Simulation summary

r²SCAN+rVV10 gives an isolated Pt adatom on Ru(0001) under 1.5% biaxial tensile strain an adatom–Ru bond length (shortest) at the lowest-barrier diffusion transition state of 2.48 Å, a height h at the TS of the most favorable hop, above the top atom of the clean surface of 2.00 Å, a q_Bader at the saddle point of the easiest hop of -0.41 e and an absolute value of the Hirshfeld-projected spin moment on the adatom, easiest-hop TS of 0.00 μ_B.